- a-HfO2 (6.7 OH/nm²), reaction O-H* + BCl3 → O-BCl2* + HCl, surface cell area 1.19 nm²: ωB97M-V//r²SCAN+rVV10 (remark: r2SCAN+rVV10 missed its lab check on barriers; one patch of a glass that a learned potential made; the products lie above the transition state; the saddle covers only an earlier part of the step) transition-state energy (relative to the separated reactants) -1.91 eV
- a-Ta2O5 (4.7 OH/nm²), reaction O-H* + MoCl5 → O-MoCl4* + HCl at a full inhibitor layer of ethanol (bound by EtOH + OH* → C2H5O* + H2O; 4.7 per nm²), less one molecule per cell,, surface cell area 1.27 nm²: rev-vdW-DF2//r²SCAN+rVV10 (remark: not checked against measurements; a surface atom is drawn up, over an unknown barrier; one patch of a glass that a learned potential made; the slab has a lower form; the top may be a constrained point on the way into the layer) transition-state energy (relative to the separated reactants) -0.05 eV, shift of the transition-state energy by the inhibitor (inhibited less uninhibited surface, each at its best site) 1.90 eV
- a-SiO2 (4.1 OH/nm²), reaction O-H* + MoO2Cl2 → O-MoO2Cl* + HCl at a full inhibitor layer of acetylacetone (enol) (bound by Hacac → C5H7O2* + H*; 0.7 per nm²), surface cell area 1.45 nm²: r²SCAN+rVV10 (remark: not checked against measurements; one patch of a glass that a learned potential made; the slab has a lower form) transition-state energy (relative to the separated reactants) -0.33 eV, activation barrier (from the adsorbed state) 0.60 eV, reaction energy (from the separated reactants to the adsorbed products) -0.79 eV, reaction energy (from the separated reactants to the separated products) -0.25 eV
- OH/NH-covered β-Si3N4(0001), with 6.0 OH nm⁻² and 6.0 NH nm⁻², reaction O-H* + Ru(EtCp)2 → O-Ru(EtCp)* + EtCpH (Ru(EtCp)2 = bis(ethylcyclopentadienyl)ruthenium) at a full inhibitor layer of bis(dimethylamino)dimethylsilane (bound by SiMe2(NMe2)2 + H* → SiC4H12N* + C2H7N; 2.0 per nm²), surface cell area 1.50 nm²: HSE06-D3(BJ)//r²SCAN+rVV10 (remark: not checked against measurements; from a constrained structure, not a true saddle; the slab has a lower form) transition-state energy (relative to the separated reactants) 3.77 eV, activation barrier (from the adsorbed state) 4.44 eV, shift of the transition-state energy by the inhibitor (inhibited less uninhibited surface, each at its best site) 2.80 eV
- clean (100) surface of TiN, reaction [CHO2]* + MoO2Cl2 → Cl* + [CHO2]MoO2Cl* at a full inhibitor layer of HCOOH (bound by HCOOH → CHO2* + ½ H2; 5.6 per nm²), surface cell area 1.78 nm²: r²SCAN+rVV10 (remark: not checked against measurements; from a constrained structure, not a true saddle; the constraint may raise the top) transition-state energy (relative to the separated reactants) 0.20 eV, activation barrier (from the adsorbed state) 0.80 eV
- bare W(110) surface, reaction Ta(NMe2)5 → Ta(NMe2)4* + NMe2* (Ta(NMe2)5 = pentakis(dimethylamido)tantalum) at a full inhibitor layer of acetylacetone (enol) (bound by Hacac → C5H7O2* + ½ H2; 2.7 per nm²), surface cell area 1.48 nm²: r²SCAN+rVV10 (remark: not checked against measurements; from a constrained structure, not a true saddle) transition-state energy (relative to the separated reactants) 4.22 eV, activation barrier (from the adsorbed state) 5.05 eV, shift of the transition-state energy by the inhibitor (inhibited less uninhibited surface, each at its best site) 6.77 eV
- bare Ru(0001) surface, reaction Hf(NMe2)4 → C8H23HfN4* + H* (by C-H scission; Hf(NMe2)4 = tetrakis(dimethylamido)hafnium) at a full inhibitor layer of hexamethyldisilazane (bound by SiMe3(NHSiMe3) → Si2C6H18N* + ½ H2; 1.9 per nm²), less one molecule per cell,, surface cell area 1.57 nm²: rev-vdW-DF2//r²SCAN+rVV10 (remark: not checked against measurements; other bonds change too) transition-state energy (relative to the separated reactants) -1.48 eV, shift of the transition-state energy by the inhibitor (inhibited less uninhibited surface, each at its best site) 1.36 eV, reaction energy (from the separated reactants to the adsorbed products) -2.31 eV
- Si44O66 model of amorphous SiOₓ with x = 1.5, reaction Si-Si + H2O → Si-OH + H-Si of one molecule with one Si-Si bond, cleaving one typical 2.33 Å bond, attacked Si center with 3 O and 1 Si ligands, leaving Si with 1 O and 3 Si, angles to the bond at the leaving atom 104°, 108° and 114°: r²SCAN on r²SCAN+rVV10 geometries (remark: barely checked against measurements; the glass is a bond-switching model; other bonds change too; probably about 0.2 eV too low, to judge by coupled cluster on molecules; the highest of 2 saddles) transition-state energy (relative to the free gas and the empty glass) 2.16 eV, activation barrier (from the molecule's lowest state beside the bond) 2.41 eV